Relaxed structures from a DFT study of interstitial Na at the threading edge (a-type) dislocation in GaN (P63mc)

They can include metastable forms and reference structures, such as a clean host or a free molecule. Learned potentials proposed many of the starting structures, and made any amorphous part.

The defect in the dipole's cell (Ga340N340Na, charge +1), relaxed in r2SCAN:
681
Lattice="27.1054 0 -0.0001 1.511 27.6512 -0.0001 0 0 10.3674" pbc="T T T"
Ga 17.973 9.802 0.002
Ga 21.074 9.768 0.002
Ga 24.166 9.846 0.002
Ga 14.907 9.936 0
Ga 27.198 10.038 0
Ga 19.519 12.538 0.006
Ga 22.579 12.56 0.006
Ga 16.487 12.675 0.003
Ga 25.597 12.748 0.003
Ga 13.496 12.889 -0.001
Ga 21.038 15.266 0.006
Ga 18.027 15.39 0.011
Ga 24.043 15.436 0.011
Ga 15.062 15.65 0.002
Ga 26.995 15.755 0.001
Ga 12.07 15.858 0.001
Ga 2.905 15.969 0.001
Ga 9.043 16.012 0
Ga 5.972 16.053 -0.001
Ga 19.584 18.071 0.031
Ga 22.474 18.097 0.03
Ga 13.663 18.604 0.003
Ga 1.306 18.683 0.003
Ga 10.606 18.748 0.002
Ga 4.394 18.796 0.002
Ga 7.506 18.816 0.001
Ga 15.392 21.322 0.016
Ga 26.681 21.372 0.016
Ga 2.724 21.505 0.003
Ga 12.267 21.463 0.003
Ga 5.91 21.567 0.001
Ga 9.098 21.551 0.001
Ga 21.038 23.826 0.014
Ga 17.487 23.918 0.007
Ga 24.588 23.942 0.008
Ga 14.106 24.105 0.002
Ga 27.987 24.132 0.003
Ga 10.79 24.245 0
Ga 4.215 24.262 0
Ga 7.506 24.299 0
Ga 19.323 26.515 0.001
Ga 22.743 26.519 0.001
Ga 15.924 26.675 0.001
Ga 26.158 26.682 0.001
Ga 2.458 26.861 0.001
Ga 12.54 26.856 0
Na 21.023 21.251 0.303
N 5.212 7.798 1.948
N 6.78 7.809 1.949
N 17.977 9.811 1.946
N 21.077 9.775 1.946
N 24.17 9.855 1.945
N 14.905 9.95 1.947
N 11.878 10.144 1.944
N 27.211 10.051 1.942
N 3.035 10.376 1.922
N 8.943 10.419 1.922
N 5.988 10.651 1.897
N 19.525 12.554 1.941
N 22.574 12.576 1.94
N 16.5 12.698 1.944
N 25.584 12.77 1.942
N 13.508 12.913 1.944
N 1.436 13.066 1.936
N 10.532 13.135 1.937
N 4.438 13.294 1.927
N 7.527 13.314 1.927
N 21.037 15.281 1.925
N 18.041 15.417 1.943
N 24.027 15.463 1.943
N 15.079 15.681 1.946
N 26.977 15.781 1.943
N 12.084 15.879 1.943
N 2.889 15.99 1.939
N 9.056 16.032 1.939
N 5.971 16.07 1.938
N 19.57 18.087 1.943
N 22.489 18.107 1.942
N 16.682 18.436 1.942
N 25.373 18.496 1.94
N 13.672 18.623 1.946
N 1.296 18.698 1.945
N 4.389 18.805 1.945
N 7.51 18.825 1.945
N 10.616 18.761 1.946
N 18.548 21.14 1.94
N 23.506 21.165 1.941
N 19.521 1.526 1.962
N 16.192 1.585 1.963
N 22.859 1.573 1.963
N 12.816 1.749 1.963
N 26.253 1.73 1.962
N 2.563 1.918 1.965
N 9.42 1.933 1.966
N 5.995 2.096 1.972
N 17.882 4.275 1.958
N 21.164 4.261 1.958
N 24.472 4.334 1.959
N 14.587 4.37 1.959
N 0.731 4.497 1.961
N 11.242 4.537 1.962
N 4.169 4.712 1.97
N 7.818 4.731 1.97
N 19.524 7.006 1.953
N 22.733 7.028 1.953
N 16.323 7.071 1.953
N 25.955 7.143 1.953
N 13.121 7.211 1.954
N 2.093 7.361 1.95
N 9.893 7.414 1.951
N 15.448 21.309 1.967
N 26.623 21.353 1.966
N 2.704 21.495 1.955
N 9.105 21.547 1.954
N 12.289 21.458 1.956
N 5.907 21.561 1.953
N 21.032 23.621 1.967
N 17.487 23.889 1.97
N 24.585 23.906 1.97
N 14.115 24.075 1.962
N 27.978 24.096 1.962
N 4.21 24.237 1.96
N 10.797 24.223 1.96
N 7.507 24.281 1.96
N 19.348 26.453 1.97
N 22.717 26.454 1.97
N 15.933 26.64 1.965
N 26.149 26.641 1.965
N 2.451 26.825 1.963
N 12.547 26.825 1.963
N 5.835 26.98 1.965
N 9.177 26.979 1.965
Ga 19.889 19.906 2.507
Ga 22.169 19.925 2.508
Ga 17.848 0.676 2.59
Ga 21.195 0.675 2.59
Ga 14.466 0.833 2.592
Ga 24.592 0.831 2.592
Ga 0.895 1.012 2.593
Ga 11.079 1.014 2.593
Ga 4.311 1.183 2.59
Ga 7.678 1.184 2.59
Ga 16.216 3.439 2.59
Ga 19.52 3.38 2.59
Ga 22.832 3.424 2.59
Ga 12.879 3.592 2.59
Ga 26.188 3.57 2.591
Ga 2.486 3.759 2.595
Ga 9.497 3.776 2.595
Ga 5.996 3.975 2.595
Ga 17.908 6.12 2.591
Ga 21.135 6.105 2.591
Ga 14.685 6.216 2.59
Ga 24.374 6.176 2.59
Ga 0.53 6.334 2.589
Ga 11.448 6.379 2.589
Ga 3.82 6.535 2.59
Ga 8.175 6.557 2.591
Ga 19.519 8.843 2.594
Ga 16.4 8.912 2.595
Ga 22.65 8.864 2.595
Ga 25.759 8.977 2.595
Ga 13.321 9.054 2.594
Ga 1.703 9.185 2.595
Ga 10.29 9.246 2.594
Ga 4.612 9.554 2.587
Ga 7.378 9.571 2.587
Ga 17.976 11.64 2.596
Ga 21.057 11.6 2.596
Ga 24.134 11.683 2.595
Ga 14.94 11.791 2.595
Ga 27.157 11.89 2.593
Ga 11.943 11.994 2.591
Ga 3.01 12.196 2.59
Ga 8.972 12.239 2.59
Ga 5.989 12.405 2.589
Ga 19.509 14.365 2.595
Ga 22.578 14.387 2.595
Ga 16.488 14.526 2.596
Ga 25.592 14.596 2.595
Ga 13.516 14.76 2.592
Ga 1.445 14.895 2.592
Ga 10.525 14.965 2.591
Ga 4.45 15.096 2.592
Ga 7.507 15.117 2.592
Ga 21.037 17.065 2.584
Ga 18.037 17.233 2.594
Ga 24.033 17.277 2.593
Ga 15.113 17.526 2.592
Ga 26.953 17.616 2.591
Ga 12.102 17.715 2.592
Ga 2.873 17.811 2.593
Ga 5.956 17.889 2.592
Ga 9.047 17.854 2.592
Ga 16.933 20.255 2.605
Ga 25.131 20.308 2.605
Ga 1.157 20.52 2.597
Ga 13.818 20.453 2.596
Ga 4.326 20.631 2.592
Ga 10.672 20.59 2.592
Ga 7.503 20.652 2.591
Ga 19.112 22.912 2.591
Ga 22.953 22.933 2.591
Ga 15.73 23.131 2.59
Ga 26.351 23.17 2.591
Ga 2.582 23.323 2.59
Ga 12.413 23.289 2.59
Ga 5.871 23.393 2.59
Ga 9.137 23.38 2.59
Ga 21.032 25.546 2.597
Ga 17.586 25.725 2.594
Ga 24.487 25.739 2.595
Ga 14.192 25.909 2.593
Ga 27.9 25.926 2.593
Ga 4.176 26.076 2.591
Ga 7.506 26.123 2.59
Ga 10.829 26.064 2.591
N 17.912 6.123 4.544
N 21.128 6.11 4.544
N 14.71 6.215 4.543
N 24.349 6.181 4.543
N 0.448 6.325 4.539
N 11.534 6.365 4.539
N 3.562 6.493 4.519
N 8.438 6.513 4.519
N 19.516 8.839 4.539
N 16.403 8.902 4.538
N 22.644 8.86 4.538
N 13.34 9.039 4.536
N 25.742 8.967 4.535
N 1.663 9.167 4.53
N 10.333 9.223 4.531
N 4.539 9.54 4.499
N 7.453 9.556 4.499
N 17.967 11.627 4.535
N 21.056 11.591 4.535
N 24.141 11.67 4.533
N 14.936 11.778 4.536
N 27.16 11.879 4.533
N 11.941 11.976 4.535
N 3.005 12.192 4.521
N 8.978 12.233 4.522
N 5.99 12.371 4.509
N 19.5 14.343 4.528
N 22.588 14.365 4.528
N 16.488 14.522 4.535
N 25.594 14.594 4.533
N 13.513 14.744 4.537
N 1.447 14.888 4.531
N 10.52 14.956 4.532
N 4.455 15.081 4.526
N 7.5 15.102 4.526
N 21.039 17.002 4.504
N 18.076 17.241 4.527
N 23.997 17.287 4.527
N 15.14 17.517 4.54
N 26.927 17.612 4.537
N 12.113 17.706 4.539
N 2.862 17.805 4.536
N 9.046 17.846 4.536
N 5.951 17.884 4.535
N 20.244 19.855 4.54
N 21.816 19.868 4.54
N 28.199 20.521 4.55
N 4.304 20.635 4.546
N 10.692 20.59 4.546
N 7.502 20.655 4.544
N 17.846 0.693 4.557
N 21.197 0.694 4.557
N 14.469 0.851 4.555
N 24.587 0.854 4.555
N 0.89 1.037 4.556
N 11.083 1.035 4.556
N 4.315 1.213 4.56
N 7.675 1.212 4.56
N 19.519 3.392 4.551
N 22.829 3.441 4.551
N 16.218 3.452 4.551
N 12.889 3.604 4.551
N 26.178 3.587 4.551
N 2.471 3.772 4.558
N 9.512 3.785 4.559
N 5.996 4.034 4.571
N 17.116 20.251 4.561
N 24.952 20.307 4.56
N 13.883 20.45 4.551
N 19.201 22.932 4.561
N 22.867 22.954 4.561
N 15.769 23.137 4.557
N 26.312 23.18 4.556
N 2.566 23.337 4.553
N 12.429 23.299 4.553
N 5.866 23.406 4.55
N 9.141 23.391 4.551
N 21.032 25.569 4.57
N 17.599 25.737 4.562
N 24.474 25.754 4.561
N 14.2 25.925 4.557
N 27.891 25.948 4.556
N 4.175 26.1 4.556
N 7.506 26.142 4.554
N 10.829 26.085 4.556
Ga 4.885 7.716 5.083
Ga 7.112 7.732 5.085
Ga 16.186 1.614 5.181
Ga 19.521 1.552 5.18
Ga 22.863 1.605 5.181
Ga 12.816 1.774 5.182
Ga 26.252 1.76 5.182
Ga 2.559 1.944 5.182
Ga 9.424 1.954 5.182
Ga 5.996 2.131 5.179
Ga 17.881 4.291 5.18
Ga 21.162 4.279 5.18
Ga 14.591 4.386 5.178
Ga 24.467 4.354 5.178
Ga 0.713 4.512 5.176
Ga 11.261 4.548 5.175
Ga 4.123 4.741 5.182
Ga 7.866 4.758 5.183
Ga 19.522 7.01 5.181
Ga 22.72 7.032 5.18
Ga 16.333 7.072 5.18
Ga 25.911 7.145 5.178
Ga 13.166 7.209 5.177
Ga 1.947 7.353 5.178
Ga 10.043 7.402 5.177
Ga 17.972 9.801 5.185
Ga 21.074 9.767 5.186
Ga 24.166 9.845 5.186
Ga 14.909 9.94 5.184
Ga 27.196 10.042 5.184
Ga 11.894 10.129 5.182
Ga 3.014 10.375 5.177
Ga 8.968 10.415 5.177
Ga 5.99 10.575 5.165
Ga 19.517 12.534 5.188
Ga 22.581 12.556 5.188
Ga 16.493 12.685 5.186
Ga 25.591 12.758 5.185
Ga 13.498 12.893 5.183
Ga 1.446 13.055 5.182
Ga 10.525 13.122 5.182
Ga 4.453 13.265 5.181
Ga 7.514 13.285 5.18
Ga 21.038 15.242 5.192
Ga 18.048 15.41 5.184
Ga 24.023 15.456 5.183
Ga 15.073 15.659 5.186
Ga 26.986 15.764 5.185
Ga 12.075 15.861 5.185
Ga 2.9 15.972 5.185
Ga 9.045 16.013 5.184
Ga 5.97 16.054 5.183
Ga 19.646 18.085 5.159
Ga 22.416 18.105 5.16
Ga 16.721 18.41 5.192
Ga 25.338 18.474 5.193
Ga 13.689 18.604 5.188
Ga 1.282 18.683 5.188
Ga 10.617 18.747 5.186
Ga 4.384 18.797 5.186
Ga 7.506 18.816 5.185
Ga 18.843 21.108 5.175
Ga 23.217 21.133 5.174
Ga 15.545 21.297 5.169
Ga 26.53 21.346 5.169
Ga 2.675 21.497 5.182
Ga 9.111 21.548 5.183
Ga 12.319 21.455 5.182
Ga 5.899 21.564 5.183
Ga 21.032 23.694 5.192
Ga 17.512 23.896 5.19
Ga 24.561 23.917 5.191
Ga 14.126 24.087 5.185
Ga 27.967 24.113 5.185
Ga 10.799 24.237 5.183
Ga 4.207 24.254 5.183
Ga 7.506 24.295 5.183
Ga 19.339 26.493 5.18
Ga 22.727 26.496 5.18
Ga 15.931 26.666 5.185
Ga 26.15 26.672 5.185
Ga 12.545 26.848 5.184
Ga 2.452 26.854 5.184
Ga 5.839 27.005 5.182
Ga 9.173 27.003 5.182
N 19.521 1.526 7.146
N 16.191 1.586 7.146
N 22.859 1.573 7.146
N 12.817 1.747 7.147
N 26.252 1.729 7.146
N 2.563 1.918 7.149
N 9.42 1.932 7.149
N 17.882 4.275 7.141
N 21.164 4.261 7.141
N 24.473 4.334 7.142
N 14.586 4.37 7.142
N 0.731 4.497 7.145
N 11.243 4.537 7.145
N 19.524 7.005 7.136
N 22.733 7.027 7.136
N 16.323 7.071 7.137
N 25.955 7.143 7.136
N 13.121 7.211 7.137
N 2.093 7.361 7.134
N 9.893 7.414 7.134
N 5.212 7.798 7.132
N 6.78 7.809 7.132
N 17.976 9.81 7.13
N 21.077 9.774 7.129
N 24.17 9.854 7.129
N 14.906 9.951 7.13
N 11.878 10.145 7.127
N 27.21 10.053 7.125
N 3.035 10.377 7.105
N 8.943 10.419 7.105
N 5.988 10.652 7.081
N 19.525 12.551 7.124
N 22.574 12.573 7.123
N 16.503 12.7 7.126
N 25.58 12.773 7.123
N 13.509 12.915 7.128
N 1.435 13.068 7.12
N 10.533 13.136 7.12
N 4.437 13.294 7.111
N 7.527 13.315 7.111
N 21.037 15.274 7.116
N 18.05 15.419 7.117
N 24.017 15.466 7.115
N 15.084 15.683 7.129
N 26.971 15.784 7.126
N 12.087 15.881 7.126
N 2.886 15.992 7.122
N 9.057 16.032 7.123
N 5.97 16.07 7.122
N 19.605 18.077 7.08
N 22.449 18.103 7.082
N 16.702 18.434 7.133
N 25.352 18.494 7.133
N 13.681 18.624 7.13
N 1.287 18.699 7.128
N 4.386 18.805 7.128
N 7.51 18.825 7.128
N 10.619 18.761 7.129
N 18.661 21.132 7.107
N 23.401 21.158 7.105
N 15.459 21.32 7.115
N 26.614 21.364 7.114
N 2.701 21.496 7.131
N 9.106 21.547 7.134
N 12.293 21.459 7.132
N 5.906 21.561 7.134
N 14.119 24.073 7.145
N 27.974 24.094 7.145
N 4.209 24.236 7.143
N 10.798 24.223 7.143
N 7.507 24.28 7.143
N 15.936 26.635 7.149
N 26.146 26.636 7.149
N 2.451 26.824 7.146
N 12.547 26.824 7.146
N 5.834 26.979 7.148
N 9.177 26.979 7.148
N 5.995 2.096 7.155
N 4.169 4.712 7.153
N 7.818 4.731 7.154
N 21.032 23.627 7.181
N 17.505 23.87 7.157
N 24.567 23.887 7.157
N 19.346 26.456 7.151
N 22.719 26.457 7.151
Ga 17.847 0.677 7.771
Ga 21.196 0.676 7.771
Ga 14.468 0.83 7.774
Ga 24.59 0.829 7.774
Ga 0.895 1.011 7.776
Ga 11.079 1.014 7.776
Ga 4.311 1.182 7.773
Ga 7.678 1.184 7.773
Ga 16.215 3.439 7.773
Ga 19.52 3.38 7.773
Ga 22.832 3.424 7.773
Ga 12.88 3.591 7.774
Ga 26.188 3.569 7.774
Ga 2.486 3.758 7.778
Ga 9.497 3.776 7.778
Ga 5.996 3.975 7.779
Ga 17.908 6.12 7.775
Ga 21.135 6.104 7.775
Ga 14.684 6.216 7.774
Ga 24.375 6.176 7.774
Ga 0.53 6.334 7.773
Ga 11.448 6.379 7.772
Ga 3.82 6.535 7.773
Ga 8.175 6.557 7.774
Ga 19.519 8.842 7.778
Ga 16.4 8.911 7.778
Ga 22.65 8.863 7.778
Ga 25.759 8.977 7.779
Ga 13.322 9.055 7.778
Ga 1.702 9.186 7.778
Ga 10.29 9.246 7.778
Ga 4.611 9.554 7.77
Ga 7.378 9.571 7.77
Ga 17.976 11.638 7.781
Ga 21.057 11.597 7.78
Ga 24.134 11.681 7.78
Ga 14.941 11.792 7.778
Ga 27.155 11.892 7.776
Ga 11.944 11.995 7.775
Ga 3.009 12.196 7.774
Ga 8.972 12.239 7.773
Ga 5.988 12.406 7.773
Ga 19.507 14.356 7.785
Ga 22.579 14.378 7.784
Ga 16.491 14.526 7.779
Ga 25.588 14.597 7.778
Ga 13.518 14.76 7.776
Ga 1.442 14.896 7.776
Ga 10.526 14.966 7.775
Ga 4.449 15.097 7.776
Ga 7.507 15.118 7.775
Ga 21.035 17.04 7.795
Ga 18.04 17.212 7.79
Ga 24.028 17.257 7.791
Ga 15.115 17.524 7.781
Ga 26.95 17.614 7.781
Ga 12.105 17.716 7.776
Ga 2.87 17.812 7.777
Ga 5.955 17.889 7.775
Ga 9.048 17.854 7.775
Ga 16.892 20.267 7.767
Ga 25.171 20.323 7.767
Ga 1.158 20.524 7.77
Ga 13.816 20.457 7.769
Ga 4.325 20.632 7.772
Ga 10.673 20.591 7.771
Ga 7.504 20.653 7.772
Ga 19.147 22.916 7.802
Ga 22.919 22.938 7.801
Ga 15.732 23.135 7.776
Ga 26.349 23.174 7.776
Ga 2.583 23.323 7.773
Ga 12.413 23.289 7.772
Ga 5.871 23.393 7.773
Ga 9.138 23.38 7.772
Ga 21.032 25.557 7.751
Ga 17.59 25.718 7.771
Ga 24.482 25.733 7.771
Ga 14.192 25.908 7.774
Ga 27.9 25.926 7.774
Ga 4.176 26.076 7.773
Ga 7.506 26.123 7.773
Ga 10.829 26.064 7.773
Ga 19.601 19.742 7.91
Ga 22.46 19.768 7.91
N 17.842 0.705 9.739
N 21.201 0.707 9.739
N 14.467 0.858 9.738
N 24.59 0.861 9.737
N 0.893 1.043 9.739
N 11.08 1.04 9.739
N 4.316 1.217 9.744
N 7.674 1.216 9.744
N 19.519 3.396 9.734
N 22.83 3.445 9.734
N 16.216 3.456 9.734
N 12.888 3.607 9.735
N 26.179 3.59 9.734
N 2.472 3.774 9.742
N 9.511 3.787 9.742
N 17.912 6.125 9.728
N 21.128 6.112 9.727
N 14.71 6.216 9.726
N 24.349 6.182 9.726
N 0.448 6.326 9.722
N 11.533 6.365 9.723
N 3.562 6.493 9.702
N 8.438 6.513 9.703
N 19.516 8.84 9.722
N 16.403 8.902 9.722
N 22.643 8.86 9.721
N 13.339 9.037 9.719
N 25.742 8.967 9.718
N 1.665 9.165 9.713
N 10.332 9.222 9.714
N 4.54 9.538 9.682
N 7.453 9.555 9.683
N 17.969 11.628 9.719
N 21.056 11.592 9.719
N 24.14 11.671 9.718
N 14.931 11.771 9.718
N 27.164 11.872 9.715
N 11.938 11.973 9.718
N 3.007 12.189 9.704
N 8.977 12.232 9.705
N 5.99 12.369 9.692
N 19.5 14.351 9.714
N 22.587 14.373 9.714
N 16.473 14.503 9.716
N 25.609 14.575 9.714
N 13.504 14.737 9.719
N 1.456 14.881 9.714
N 10.516 14.952 9.715
N 4.459 15.078 9.709
N 7.5 15.099 9.709
N 21.037 17.053 9.704
N 18.027 17.195 9.712
N 24.044 17.241 9.712
N 15.102 17.501 9.722
N 26.964 17.596 9.719
N 12.094 17.701 9.721
N 2.88 17.8 9.718
N 9.04 17.843 9.719
N 5.956 17.88 9.718
N 19.61 19.804 9.704
N 22.457 19.831 9.703
N 16.823 20.258 9.711
N 25.243 20.318 9.71
N 1.186 20.524 9.724
N 13.788 20.452 9.725
N 4.333 20.634 9.725
N 10.661 20.589 9.726
N 7.501 20.654 9.726
N 15.736 23.148 9.745
N 26.346 23.193 9.744
N 2.581 23.344 9.737
N 12.414 23.305 9.737
N 5.87 23.409 9.734
N 9.136 23.394 9.734
N 21.033 25.626 9.731
N 17.591 25.75 9.74
N 24.483 25.77 9.74
N 14.192 25.938 9.738
N 27.899 25.961 9.738
N 4.179 26.106 9.739
N 7.506 26.146 9.738
N 10.825 26.091 9.739
N 5.996 4.035 9.755
N 19.153 22.914 9.771
N 22.915 22.941 9.77
Ga 4.886 7.715 10.267
Ga 7.112 7.731 10.268
Ga 5.991 10.574 10.348
Ga 16.182 1.621 10.365
Ga 19.521 1.558 10.364
Ga 22.867 1.612 10.365
Ga 12.814 1.777 10.365
Ga 26.255 1.764 10.366
Ga 2.561 1.947 10.366
Ga 9.422 1.957 10.366
Ga 5.996 2.133 10.363
Ga 17.881 4.293 10.363
Ga 21.163 4.281 10.363
Ga 14.59 4.388 10.362
Ga 24.468 4.357 10.362
Ga 0.713 4.514 10.36
Ga 11.261 4.549 10.359
Ga 4.124 4.741 10.366
Ga 7.865 4.759 10.366
Ga 19.522 7.011 10.365
Ga 22.72 7.033 10.364
Ga 16.334 7.073 10.364
Ga 25.912 7.145 10.362
Ga 13.165 7.208 10.361
Ga 1.948 7.352 10.361
Ga 10.042 7.402 10.361
Ga 11.893 10.127 10.366
Ga 3.014 10.373 10.361
Ga 8.968 10.415 10.36
Ga 1.449 13.051 10.365
Ga 10.524 13.12 10.365
Ga 4.454 13.263 10.364
Ga 7.514 13.284 10.364
Ga 16.677 18.399 10.366
Ga 25.38 18.464 10.365
Ga 18.439 21.1 10.359
Ga 23.618 21.134 10.361
Ga 5.84 27.009 10.366
Ga 9.171 27.007 10.366
